Calculated properties

compound	symmetry	system	method	remark	result
Ag8AuIn3	P3m1, trigonal	point defect In(Au)^0, 48-atom supercell, elemental reference states	SevenNet-0 (machine-learned potential)	-	formation energy E_f -0.44 eV
Hg3Se4Zn	I-42m, tetragonal	(100) face, 12.0 Å thick	r2SCAN meta-GGA	-	surface energy 0.42 J/m2
CuInMg2S4	I-42m, tetragonal	(100) face, 11.2 Å thick	HSE06 hybrid DFT	-	⟨dNN⟩ 2.393 Å; vertical distance between the film's topmost and bottommost nuclei 11.28 Å; minimum atomic pair distance r_min 2.133 Å
AlGaIn4N6	R3, rhombohedral	point defect Ge(In) (site 2 of 2), substitution level 1/8	HSE06 hybrid DFT	-	calculated largest eigenvalue gap in the neighborhood of the Fermi level 1.089 eV; calculated occupied-unoccupied gap 0.000 eV
CuSr2	I4/mmm, tetragonal	(100) face, 9.5 Å thick	r2SCAN meta-GGA	-	⟨dNN⟩ 3.170 Å; vertical distance between the film's topmost and bottommost nuclei 7.661 Å; minimum atomic pair distance r_min 3.068 Å
Ag5Au4InSn2	P3m1, trigonal	point defect Ag(In)^0, periodic cell with 48 atoms	MS-PBEl	-	electronic density of states near the Fermi level (within about 0.4 eV) 0.311 states/eV per atom
Al2C2Ti3W	P3m1, trigonal	point defect W(Al)^0 (next to 6 Al and 6 Ti), 32-atom supercell, elemental reference states	AM05	doubtful: it includes the strain energy of another functional's geometry	formation energy E_f 2.30 eV
BaCF	C2/m	-	PET-MAD-S 1.6 (machine-learned potential)	-	lowest zone-center optical phonon frequency (negative if imaginary) 61.06 cm-1
O12Sc6Te	R-3, rhombohedral	point defect Pb(Sc), substitution level 1/12	GGA-PBEsol	doubtful: the cell isn't fully relaxed	total spin moment ms of the cell 0.926 μ_B; largest atomic spin magnetic moment 0.174 μ_B
Al3Fe2Pt	P4/mmm, tetragonal	-	SOGGA	doubtful: it includes the strain energy of another functional's geometry	formation energy from the elements -0.59 eV per atom
Cu6Zn	R-3, rhombohedral	(10-11) face, 12.7 Å thick	GGA-PBEsol	-	surface energy 1.96 J/m2
Ga3GeSr4	Pmm2, orthorhombic	point defect Ga(Ge)^0, periodic cell with 32 atoms	GGA-PBEsol	-	electronic density of states near the Fermi level (within about 0.4 eV) 0.733 states/eV per atom
Ba6S8Zr	Fm-3m, cubic	point defect V(Ba)^0, periodic cell with 30 atoms	r2SCAN meta-GGA	-	total spin moment ms of the cell 2 μ_B; largest atomic spin magnetic moment 0.308 μ_B
NaRuBi2O6	P21/c	(001) surface, 8.0 Å film	r2SCAN meta-GGA	not the ground state	ionization potential (IP) 4.57 eV
LaPdRuSi2	I-4m2, tetragonal	-	r2SCAN meta-GGA	-	formation energy from the elements -0.91 eV per atom
Zr2TaS5Te	Cm	-	HSE06+D3(BJ)	-	formation energy from the elements -1.47 eV per atom